Calculated properties

ωB97M-V without VV10//ωB97X-D3(BJ) run on gaseous WH2F3, name: trifluorodihydridotungsten (remark: not checked against measurements) finished: mean static electronic polarizability ⟨α⟩ = 6.43 Å3